DFT results

* I-4 Ni3P(110) on Fm-3m TiC(100): r2SCAN+rVV10 work of separation 3.24 J/m², shortest distance across 1.91 Å, contact potential 0.255 eV
* Ti2AlN(0001) grown on KO(110), lattice match 2: r2SCAN+rVV10 (remark: this method failed a lab check: work of separation) work of separation 1.11 J/m²
* Pnma Cr3C(010) on P63/mmc PdTe(10-10): r2SCAN+rVV10 work of separation 3.31 J/m², shortest distance across 2.54 Å, contact potential -0.282 eV
* R-3m NaRhO2(0001) on P-3m1 Tm2O2S(0001): r2SCAN+rVV10 work of separation 0.428 J/m², shortest distance across 2.45 Å, interface dipole -0.391 eV
* LaRh2(100) grown on Zr2Si(101): r2SCAN+rVV10 work of separation 4.08 J/m², shortest distance across 2.38 Å, contact potential 0.626 eV
* ScB2(11-20) grown on β-W(100): r2SCAN+rVV10 work of separation 4.80 J/m², shortest distance across 2.09 Å, contact potential -1.34 eV
* ZrB12(111) grown on Ru7B3(10-10): r2SCAN+rVV10 work of separation 5.17 J/m², shortest distance across 1.81 Å, contact potential 1.13 eV
* Cu2MgSiS4(010) grown on BeSe(111)A: r2SCAN+rVV10 work of separation 0.604 J/m², shortest distance across 2.18 Å, interface dipole -0.134 eV
* ZrRu(110) grown on AuZn(110): r2SCAN+rVV10 work of separation 3.61 J/m², shortest distance across 2.70 Å, contact potential -0.572 eV
* R-3m BaGeF6(01-12) on R-3c RhF3(10-14): r2SCAN+rVV10 work of separation 1.25 J/m², shortest distance across 2.03 Å, interface dipole -1.26 eV
* Ag(100) grown on hexagonal CdSe(10-10), lattice match 4: r2SCAN+rVV10 (remark: this method failed a lab check: work of separation) work of separation 0.903 J/m²
* Fddd TiGe2(010) on P63/mmc Ti(0001): r2SCAN+rVV10 work of separation 3.89 J/m², shortest distance across 2.55 Å, contact potential -0.0277 eV
* Nb3Al2C(100) grown on TiC(100): r2SCAN+rVV10 work of separation 3.56 J/m², shortest distance across 1.43 Å, contact potential -0.464 eV
* Ge2As2Te5(0001) grown on GaAs(111)A, lattice match 2: r2SCAN+rVV10 work of separation 0.445 J/m², shortest distance across 2.97 Å, interface dipole -0.292 eV
* AlF3(10-11) grown on MoSe2(0001): r2SCAN+rVV10 work of separation 0.163 J/m², shortest distance across 3.05 Å, interface dipole 0.212 eV
* SnO2(100) grown on As2Te3(001): r2SCAN+rVV10 work of separation 0.318 J/m², shortest distance across 2.89 Å, interface dipole 1.23 eV